Simulation summary

crystal, space group, system, theory, remark, result
BN (boron nitride), No. 187, "uniaxial ε_[11-20] = +1%, ε⊥ = 0", rev-vdW-DF2, -, average nearest-neighbor distance ⟨dNN⟩ 1.452 Å; shortest N nearest-neighbour distance 1.452 Å; longest N–X distance (X = first-shell neighbor) 1.459 Å
Al₃Ir, No. 166, "uniaxial ε_[1-100] = -2.4%, ε⊥ = 0", DFT-r2SCAN, -, average nearest-neighbor distance ⟨dNN⟩ 2.605 Å; shortest Al nearest-neighbour distance 2.556 Å; longest Al–X distance (X = first-shell neighbor) 2.878 Å
GeZr₂TiO₈, No. 21, at the lattice parameters of HfZr₂TiO₈, DFT-PBEsol, -, average nearest-neighbor distance ⟨dNN⟩ 1.985 Å; mean bond length between the Ge site and its 6 nearest neighbours 1.972 Å
Sn₂CdAg₅, No. 25, "uniaxial ε_[100] = +2%, ε⊥ = 0", DFT-PBEsol, -, average nearest-neighbor distance ⟨dNN⟩ 2.941 Å; shortest Cd nearest-neighbour distance 2.917 Å; longest Cd–X distance (X = first-shell neighbor) 3.146 Å
GaBNAs, No. 156, at the lattice parameters of GaBNP, DFT-PBEsol, -, average nearest-neighbor distance ⟨dNN⟩ 1.761 Å; mean bond length between the As site and its 3 nearest neighbours 2.003 Å
TiSe₂ (titanium diselenide), -, "two-dimensional crystal, at the lattice parameters of TiS₂", DFT-PBEsol, -, average nearest-neighbor distance ⟨dNN⟩ 2.514 Å; thickness between the outermost atoms 3.208 Å; mean bond length between the Se site and its 3 nearest neighbours 2.514 Å
Mo2Ir, Fm-3m, on the lattice of Mo2Co, DFT-PBEsol, -, average nearest-neighbor distance ⟨dNN⟩ 2.454 Å; mean bond length between the Ir site and its 8 nearest neighbours 2.454 Å
VCrCN, No. 123, at the lattice parameters of CrTiCN, DFT-PBEsol, -, average nearest-neighbor distance ⟨dNN⟩ 2.052 Å; mean bond length between the V site and its 6 nearest neighbours 2.071 Å
CaMgSi, Pnma, "+2.4% uniaxial strain along [001], other dimensions held", DFT-PBE, -, average nearest-neighbor distance ⟨dNN⟩ 2.888 Å; shortest Si nearest-neighbour distance 2.768 Å; longest Si–X distance (X = first-shell neighbor) 3.224 Å
PtMn₃N, No. 115, "ε_biax = -3.6% in the (001) plane, all other strains zero", DFT-PBEsol, -, average nearest-neighbor distance ⟨dNN⟩ 2.013 Å; shortest N nearest-neighbour distance 1.860 Å; longest N–X distance (X = first-shell neighbor) 1.907 Å
NiAs-type chromium antimonide, No. 194, "ε_biax = +3.6% in the (10-10) plane, all other strains zero", DFT-PBEsol, -, average nearest-neighbor distance ⟨dNN⟩ 2.743 Å; shortest Cr nearest-neighbour distance 2.743 Å; longest Cr–X distance (X = first-shell neighbor) 2.968 Å
NbTiSr₂O₆, No. 123, "ε_biax = +1.6% in the (100) plane, all other strains zero", DFT-PBE, -, average nearest-neighbor distance ⟨dNN⟩ 2.165 Å; shortest Ti nearest-neighbour distance 2.003 Å; longest Ti–X distance (X = first-shell neighbor) 2.035 Å
1T-vanadium disulfide, -, at the lattice parameters of PtS₂, PBE+D3(BJ), -, average nearest-neighbor distance ⟨dNN⟩ 2.406 Å; mean bond length between the V site and its 6 nearest neighbours 2.406 Å
Sb2S3, -, "sheet, -0.5% biaxial strain in its plane", DFT-PBEsol, -, average nearest-neighbor distance ⟨dNN⟩ 2.691 Å; thickness between the outermost atoms 6.499 Å; shortest Sb nearest-neighbour distance 2.649 Å; longest Sb–X distance (X = first-shell neighbor) 2.859 Å
PtSb2, P31m, on the lattice of PtBi2, r2SCAN+D3(BJ), -, average nearest-neighbor distance ⟨dNN⟩ 2.695 Å; mean bond length between the Sb site and its 3 nearest neighbours 2.713 Å
NaGeNO, No. 29, shear strain of +4.5% between the [001] and [010] directions, DFT-PBEsol, -, average nearest-neighbor distance ⟨dNN⟩ 1.913 Å; longest Ge–X distance (X = first-shell neighbor) 1.878 Å
NbTaSe₅, No. 8, "uniaxial ε_[001] = +3%, ε⊥ = 0", DFT-PBE, -, average nearest-neighbor distance ⟨dNN⟩ 2.403 Å; shortest Ta nearest-neighbour distance 2.361 Å; longest Ta–X distance (X = first-shell neighbor) 2.589 Å
NbSrO₃, No. 127, at the lattice parameters of SrRuO₃, DFT-PBEsol, -, average nearest-neighbor distance ⟨dNN⟩ 2.086 Å; mean bond length between the Nb site and its 6 nearest neighbours 1.972 Å
antifluorite potassium hexabromorhenate, -, "ε_biax = +2% in the (111) plane, all other strains zero", DFT-PBE, not the ground state, average nearest-neighbor distance ⟨dNN⟩ 2.808 Å; shortest K nearest-neighbour distance 3.762 Å; longest K–X distance (X = first-shell neighbor) 3.844 Å
SnSi3C4, P3m1, "+3% biaxial strain in the (0001) plane, other dimensions held", DFT-PBEsol, -, average nearest-neighbor distance ⟨dNN⟩ 1.929 Å; shortest Si nearest-neighbour distance 1.868 Å; longest Si–X distance (X = first-shell neighbor) 1.994 Å
Cs₂PtI₆ (cesium platinum iodide), No. 225, "ε_biax = +2.4% in the (111) plane, all other strains zero", DFT-r2SCAN, -, average nearest-neighbor distance ⟨dNN⟩ 3.018 Å; shortest Cs nearest-neighbour distance 4.117 Å; longest Cs–X distance (X = first-shell neighbor) 4.194 Å
Bi5Sb3Se12, Pm, +1.8% shear strain between [100] and [010], r2SCAN+D3(BJ), -, average nearest-neighbor distance ⟨dNN⟩ 2.724 Å; shortest Se nearest-neighbour distance 2.612 Å; longest Se–X distance (X = first-shell neighbor) 3.237 Å
AgS, No. 15, "ε_biax = -2.4% in the (001) plane, all other strains zero", DFT-PBEsol, -, average nearest-neighbor distance ⟨dNN⟩ 2.406 Å; shortest S nearest-neighbour distance 2.406 Å; longest S–X distance (X = first-shell neighbor) 2.469 Å
Ga₃As₂Sb, No. 8, "uniaxial ε_[001] = +1.6%, ε⊥ = 0", DFT-PBE, -, average nearest-neighbor distance ⟨dNN⟩ 2.539 Å; shortest Ga nearest-neighbour distance 2.484 Å; longest Ga–X distance (X = first-shell neighbor) 2.689 Å